| crystal | space group | method | remark | excess enthalpy over a mechanical mixture of I4/mmm BaIr₂As₂ and I4/mmm BaCo₂As₂ [meV/atom] |
|---|---|---|---|---|
| Ba₂Co₃IrAs₄ | C222 | BLYP | doubtful: it includes the strain energy of another functional's geometry | -15.79 |